Computed values

Crystal, Symmetry, System, Functional, Remark, Result, measured
GePd2Si, Pmc21, "(010) slab, slab thickness = 6.2 Å", LDA, doubtful: it includes the strain energy of another functional's geometry, surface energy 1.97 J/m², -
rock salt NSc, Fm-3m, "(110) slab, slab thickness = 16.0 Å", HSE06, -, theoretical band gap 1.00 eV, bulk NSc (Fm-3m): band gap = 0.9 eV
Ni6Se2Si, I4mm, "(100) slab, slab thickness = 3.5 Å", PBE, doubtful: it includes the strain energy of another functional's geometry, surface energy 1.35 J/m², -
BeF6Pd, R-3, -, PBE, -, lowest optical phonon at the zone centre (negative if imaginary) 160.3 cm⁻¹, -
BrIn2P, Pmn21, "two-dimensional (2D) nanosheet, 2L", PBE+D3(BJ), -, mean distance to the nearest neighbour 2.663 Å; height between the outermost atoms 20.80 Å; mean spacing of the layers 11.30 Å, -
HfN2Ti, C2/m, -, PBEsol, -, shortest distance between two atoms 2.135 Å, -
PdSe2, Pa-3, "(001) slab, slab thickness = 9.3 Å", PBE, -, surface energy 0.21 J/m², -
CoFe, Imma, "(001) slab, slab thickness = 8.1 Å", PBE, -, surface energy 2.25 J/m², -
Pb2SSe, R-3m, "(11-20) surface, 8.5 Å film", HSE06@PBE, -, ionization potential 5.01 eV, -
NbO4Ti, Cmmm, "(100) slab, slab thickness = 10.0 Å", r2SCAN, "doubtful: the average over energy may be far from the value at the Fermi level itself, and can even change the other way", density of states within about 0.2 eV of the Fermi level 0.380 states/eV per atom, -
CSiO4, I41md, "As substituting for O (1-fold site), 1 in 16", r2SCAN, -, substitution energy 7.76 eV, -
Au3Li, Pm-3m, "(111) slab, slab thickness = 4.6 Å", PBE, doubtful: it includes the strain energy of another functional's geometry, surface energy 0.60 J/m², -
AsIn3PSb, Cm, "(010) slab, slab thickness = 6.5 Å", SCAN, -, theoretical band gap 0.61 eV, -
Ga4GeS8, C2/m, "(110) slab, slab thickness = 7.0 Å", r2SCAN, doubtful: it includes the strain energy of another functional's geometry, surface energy -0.02 J/m², -
W3HfS8, P-6m2, "Sc substituting for W (site 2 of 2), 1 in 9", vdW-DF2, -, density of states within about 0.4 eV of the Fermi level 0.220 states/eV per atom, -
P3Sn4, R-3m, "(10-11) slab, slab thickness = 6.9 Å", PET-OMat-S (machine-learned potential), -, surface energy 0.48 J/m², -
Cd2HgS3, P3m1, "neutral V(S) (site 4 of 6), 36-atom supercell, elemental reference states", PET-OMat-S (machine-learned potential), -, formation energy 1.94 eV, -
dhcp Al, -, "neutral V(Al) (site 2 of 2), 36-atom supercell, elemental reference states", SCAN, doubtful: it includes the strain energy of another functional's geometry, formation energy 0.81 eV, -
6R-S2Ta, -, "two-dimensional (2D) nanosheet, 3L", PBE+D3(BJ), -, cleavage energy 0.71 J/m², -
Al4As3GaSb2, R3m, "(11-20) slab, slab thickness = 8.4 Å", LDA, doubtful: it includes the strain energy of another functional's geometry, surface energy 0.75 J/m², -
rutile SnO2, P42/mnm, "(001) surface, 8.1 Å film", optB86b-vdW, -, electron affinity 6.16 eV, SnO2 (P42/mnm): electron affinity = 4.3 eV
CoCu2, C2/m, "(100) slab, slab thickness = 6.1 Å", PBEsol, -, surface energy 2.20 J/m², -
BiInSb2Te6, Cm, "two-dimensional (2D) nanosheet, 1-layer-thick film", PBE+D3(BJ), -, cleavage energy 0.47 J/m², -
BaSi2, P6/mmm, "(11-20) slab, slab thickness = 4.1 Å", LDA, -, work function 3.53 eV, -